crystal & space group & case & functional & remark & result & experiment \\
\hline
CuGeTi$_{2}$ & P4/mmm & +0.5% isotropic strain within the (001) plane & optPBE-vdW & without LO-TO splitting & maximum zone-center phonon frequency (no LO-TO splitting) 303 cm-1 & - \\
Ga$_{2}$Pt$_{3}$Zn & P4/mmm & - & HSE06 hybrid DFT & - & bulk modulus K 188 GPa & - \\
LiMoOsAl & F-43m & -2.4% biaxial strain in the (001) plane & GGA-PBEsol & - & lowest optical phonon frequency at Γ (imaginary shown as negative) 192.2 cm-1 & - \\
AlGaRu & Cmcm & - & HSEsol & - & lowest optical phonon frequency at Γ (imaginary shown as negative) 143.2 cm-1 & - \\
L10 PtV & - & +1% axial strain in the [001] direction & r2SCAN-L & - & D(E) averaged from about 0.2 eV below to about 0.2 eV above E$_{F}$ 0.723 states/eV per atom; ⟨v$_{F}$⟩ 4.415 10⁵ m/s; E$_{strain}$ 1.488 meV/atom; uniaxial stress (tension positive) 3.455 GPa & - \\
LaFeC & P4/nmm & - & WC & - & volume per atom 16.7 A^3/atom & - \\
Bi$_{3}$SbSe$_{6}$ & R3m & - & r2SCAN+D3(BJ)+SOC & - & heat of formation -0.32 eV atom⁻¹ & - \\
BrCaClO$_{2}$Sr$_{2}$ & I4mm & - & GGA-PBEsol & doubtful & m$_{h}$* (harmonic average over directions) 0.964 m_0 & - \\
AlCaOP & P6$_{3}$mc & - & GGA-PBEsol & - & static ε$_{r}$ 11.8 & - \\
AlCdGaSe$_{3}$Te & P1 & +3% isotropic strain within the (100) plane & SOGGA11-X & - & calculated band-gap energy 3.99 eV & - \\
HfIrNiRh & Pmmm & - & SevenNet-l3i5 (machine-learned potential) & - & volume per atom 14.9 A^3/atom & - \\
AgAuIn$_{2}$Zr$_{8}$ & C2/m & under biaxial strain of +3% in the (001) plane, other dimensions fixed & HSE06 hybrid DFT & - & D(E) averaged from about 0.4 eV below to about 0.4 eV above E$_{F}$ 0.757 states/eV per atom; ⟨σ$_{∥}$⟩ (tension positive) 5.487 GPa & - \\
magnesium cyanamide (MgCN$_{2}$) & P6$_{3}$/mmc & - & TPSS & - & calculated lowest direct bandgap 4.269 eV & - \\
defect chalcopyrite cadmium indium telluride & I-4 & - & GLLB-SC & - & calculated lowest direct bandgap 1.651 eV & smallest direct gap 1.25 eV \\
AlIn$_{3}$N$_{5}$Sc & R3m & - & HSE06 hybrid DFT & - & volume per atom 14.2 A^3/atom & - \\
AuRhS$_{2}$ & R-3m & - & HSE06 hybrid DFT & without LO-TO splitting & maximum zone-center phonon frequency (no LO-TO splitting) 444 cm-1 & - \\
cubic manganese hexafluorozirconate & - & -1% isotropic strain within the (001) plane & r2SCAN meta-GGA & without LO-TO splitting & maximum zone-center phonon frequency (no LO-TO splitting) 655 cm-1 & - \\
SSe$_{3}$Sr$_{4}$ & R-3m & - & r2SCAN50+SOC & - & volume per atom 29.7 A^3/atom & - \\
CuHf$_{2}$NbRu$_{2}$ & P4mm & - & GGA-PBEsol & - & Poisson's ratio ν$_{H}$ in the Hill approximation 0.331; isotropic aggregate V$_{P}$ 4.934 km/s; v$_{t}$ (polycrystal) 2.482 km/s; Debye temperature from elastic wave velocities 328.7 K & - \\
Y2PtIn & P4/mmm & - & BLYP & doubtful & ⟨v$_{F}$⟩ 3.869 10⁵ m/s & - \\
CdO$_{2}$Te$_{3}$Zn$_{4}$ & R3m & - & SevenNet-l3i5 (machine-learned potential) & without LO-TO splitting & maximum zone-center phonon frequency (no LO-TO splitting) 493 cm-1 & - \\
AlGa$_{3}$P$_{4}$ & R3m & -2.4% axial strain in the [0001] direction & GFN1-xTB (tight binding) & - & E$_{strain}$ 4.930 meV/atom; uniaxial stress (tension positive) -2.982 GPa & - \\
CuIrW & P4/nmm & - & PET-OMat-S (machine-learned potential) & - & bulk modulus K 223 GPa & - \\
mercury(II) cyanamide (HgCN$_{2}$) & I-42d & - & GGA-PBEsol & - & heat of formation 0.45 eV atom⁻¹ & HgCN2 (phase not stated): formation enthalpy 276 kJ/mol (298 K) \\